Calculated properties

Q: What does transition-state theory on optB88-vdW//r²SCAN+rVV10 give for the reaction Hf(NEtMe)4 → C12H31HfN4* + H* (by C-H scission; Hf(NEtMe)4 = tetrakis(ethylmethylamido)hafnium) at a full inhibitor layer of butanethiol (bound by BuSH → C4H9S* + ½ H2; 6.1 per nm²), less one molecule per cell, on clean tungsten (110) surface (1.48 nm² surface unit cell, gas-phase pressure of 10 Pa) (remark: not checked against measurements; a higher saddle may lie on the way; assumes that the H is carried off; the reference layer relaxed to a lower form; with estimated vibrations)?
A: The log10 of the net turnover frequency in s⁻¹ at 150 °C, neglecting competing reactions is -24.2, the log10 of the net turnover frequency in s⁻¹ at 250 °C, neglecting competing reactions is -21.0 and the log10 of the net turnover frequency in s⁻¹ at 350 °C, neglecting competing reactions is -18.8.